Calculated properties

Pt3TaSe8 (P-3m1) / DFT-LDA / density of states within about 0.4 eV of the Fermi level: 0.275 states/eV per atom